| Compound | Symmetry | Case | Functional | Remark | Result |
|---|---|---|---|---|---|
| carborundum (SiC) | F4̄3m, cubic | 1/2[11̄0](111) slip, shuffle set, free-electron concentration of 10×10²⁰ cm⁻³ | HSE06 on r2SCAN geometries | not checked against measurements | γ_usf, relaxed parallel as well as perpendicular to the slip plane 3794 mJ/m² |
| molybdenum (Mo) | Im3̄m, cubic | 1/2[11̄1](110) slip, ε⊥ = +3% (tension positive), energies as enthalpies at the resulting constant normal stress | PBEsol on r2SCAN geometries | not checked against measurements | unstable stacking fault energy γ_usf with relaxation only normal to the slip plane 1265 mJ/m² |
| BN | P63mc | slip by 1/3[-12-10] on (10-10), between atomic planes 1.47 Å apart | DFT-r2SCAN | not checked against measurements | unstable stacking fault energy γ_usf with relaxation only normal to the slip plane 5782 mJ/m²; fractional slip displacement at the energy maximum, relaxed only along the plane normal 0.5; τ_max (relaxed only along the normal) 91.83 GPa |
| boron monoarsenide (BAs) | F4̄3m, cubic | 1/6[112̄](111) slip, glide set, ε⊥ = −3% (tension positive), work against the corresponding fixed normal stress included | PBEsol on r2SCAN geometries | not checked against measurements | unstable stacking fault energy γ_usf with relaxation only normal to the slip plane 2597 mJ/m²; γ-surface energy at the full slip vector, atoms relaxed only perpendicular to the slip plane 87.4 mJ/m² |
| indium(III) antimonide (InSb) | F4̄3m, cubic | 1/6[112̄](111) slip, glide set, 3% tensile strain normal to the slip plane, including the work done against the constant normal stress | DFT-r2SCAN | not checked against measurements | unstable stacking fault energy γ_usf with relaxation only normal to the slip plane 819 mJ/m²; fractional slip displacement at the energy maximum, relaxed only along the plane normal 0.5; τ_max (relaxed only along the normal) 10.25 GPa; γ-surface energy at the full slip vector, atoms relaxed only perpendicular to the slip plane 31.1 mJ/m² |
| MoSi2 | I4/mmm | slip by 1/2[1-11] on (110), between atomic planes 2.33 Å apart, under 3% tensile strain along the plane's normal, counting the work against that constant stress | RPBE on r2SCAN geometries | not checked against measurements | γ_usf, relaxed parallel as well as perpendicular to the slip plane 1680 mJ/m² |
| WC | P-6m2 | slip by 1/3[2-1-10] on (01-11) | LDA on r2SCAN geometries | not checked against measurements | unstable stacking fault energy γ_usf with relaxation only normal to the slip plane 3686 mJ/m² |
| WSi2 | I4/mmm | slip by 1/2[1-11] on (110), between atomic planes 2.26 Å apart, under 2% tensile biaxial strain in the plane | RPBE on r2SCAN geometries | not checked against measurements | γ_usf, relaxed parallel as well as perpendicular to the slip plane 1797 mJ/m² |